Calculated properties

[OFR2] HfTaTi₂N₄ (space group Pmm2): density of states within about 0.2 eV of the Fermi energy = 0.426 states/eV per atom
[BEEF-vdW] Cu₂CdSiSeTe₃ (space group Cm): volume = 28 Å³/atom
[r2SCAN] Mn₂FeSn (space group F4̄3m): volume = 15 Å³/atom
[r2SCAN] Co₇In (space group Fm3̄m), in the unit cell of Rh₇In: net magnetization = 1.6 μB per atom
[r2SCAN] Ba₂Ta₂O₇ (space group Imma) (remark: without LO-TO splitting): ω_max(Γ) = 847 cm⁻¹
[PET-OMat-S (machine-learned potential)] Ga₂Al₂P₃Sb (space group C2), at p = 3 GPa: lowest optical-branch frequency at the BZ center (negative for an imaginary mode) = 83.97 cm⁻¹
[PBEsol] LiRhSe2 (space group P-3m1) (remark: doubtful): static ε_r = 26
[r²SCAN+rVV10] ZnMg₃SeTe₃ (space group Pmm2): formation energy per atom = -1.0 eV atom⁻¹
[r²SCAN+D4] Be2CuGaS4 (space group I-42m): theoretical minimum direct band gap = 2.809 eV
[r²SCAN+D4] LiSr₂CuO₄ (space group P4/mmm) (remark: without LO-TO splitting): ω_max(Γ) = 601 cm⁻¹
[PBEsol] Ba₂PdO₄ (space group Cmmm): formation energy per atom = -1.7 eV atom⁻¹
[MACE-MPA-0 (machine-learned potential)] tetrarooseveltite (BiAsO₄): lowest optical-branch frequency at the BZ center (negative for an imaginary mode) = 70.46 cm⁻¹
[SevenNet-l3i5 (machine-learned potential)] LuSeO₃F (space group P2₁/m): volume = 16 Å³/atom
[PBEsol] Na2CdCl4 (space group Cmmm): volume = 25 Å³/atom
[MACE-MPA-0+D3(BJ) (machine-learned potential)] chalcopyrite CuAlTe₂, (100)-plane biaxial strain: +3%, cell clamped out of plane: lowest optical-branch frequency at the BZ center (negative for an imaginary mode) = 58.48 cm⁻¹
[PET-OMat-S+D3(BJ) (machine-learned potential)] Sc₂S₂Se (space group R3̄m): C44 = 13.02 GPa, Hill-averaged Poisson ratio = 0.259
[LAK] SrAg₂S₂ (space group I4₁/amd), under uniaxial strain of +2% in the [110] direction: theoretical minimum direct band gap = 2.649 eV
[r2SCAN] Mg₂Zn₄SeTe₅ (space group P3m1): lowest optical-branch frequency at the BZ center (negative for an imaginary mode) = 24.69 cm⁻¹, orientation-averaged phonon thermal conductivity at 300 K = 5.986 W/m-K, lattice thermal conductivity κ_⊥ (normal to c) at 300 K = 6.458 W/m-K, average lattice thermal conductivity of the isotopically pure crystal at 300 K = 6.162 W/m-K
[rVV10] In2AlAs2Bi (space group Imm2): volume = 31 Å³/atom
[DD-r²SCANH] ZnO (space group P6₃mc): theoretical minimum direct band gap = 3.190 eV; vs experimental value: ZnO (wurtzite, P63mc): band gap = 3.2 eV
[r2SCAN] Sn3Ge3S2Te4 (space group Cm): volume = 29 Å³/atom
[LDA] MgCdZnTe₃ (space group R3m): conduction-band effective mass = 0.10 m0
[PBEsol+D3(BJ)] In₄TeSeS₂ (space group R3m): theoretical minimum direct band gap = 0.199 eV
[PBEsol] Ta₂NiAl₃ (space group R3̄m): density of states within about 0.2 eV of the Fermi energy = 0.527 states/eV per atom, G_H = 127.1 GPa, Hill-averaged Young's modulus = 308.9 GPa, C11 = 340.1 GPa, C12 = 83.14 GPa, C13 = 102.8 GPa
[PBEsol] CdZn₅O₆ (space group Pmm2): theoretical minimum direct band gap = 0.318 eV
[r2SCAN] Pt₃Rh (space group P6̄m2), in the unit cell of Pt₃Au: density of states within about 0.2 eV of the Fermi energy = 1.276 states/eV per atom, Fermi velocity averaged over the Fermi surface = 3.918 10⁵ m/s, DOS spin polarization near E_F = -3.20 %, maximum spin magnetic moment on a single atom = 1.346 μ_B, direction-averaged Drude plasma frequency = 7.008 eV, basal-plane Drude plasma energy ħω_p = 7.524 eV
[LAK] ordered In₀.₈Al₀.₂P (space group I4̄m2) (remark: doubtful: it includes the strain energy of another functional's geometry): formation energy per atom = -0.5 eV atom⁻¹
[PBEsol] Ga₃AlAs₂Sb₂ (space group P3m1): G_H = 33.14 GPa, Hill-averaged Young's modulus = 83.83 GPa, C11 = 107.1 GPa, C12 = 41.95 GPa, C13 = 27.31 GPa, C33 = 127.7 GPa
[PET-MAD-S 1.6 (machine-learned potential)] BaCdOPo (space group P6₃mc): volume = 29 Å³/atom
[HSE06] Mg2TiO4 (space group P-3m1): theoretical band-gap energy = 6.0 eV
[r2SCAN] alpha-cristobalite GeO₂, under uniaxial strain of +1.5% in the [100] direction: energy relative to the unstrained structure = 0.470 meV atom⁻¹, uniaxial normal stress (compression negative) = 0.680 GPa
[r2SCAN] NaBO2 (space group Cmc21), +3% uniaxial strain along [010], other dimensions held: lowest optical-branch frequency at the BZ center (negative for an imaginary mode) = 70.41 cm⁻¹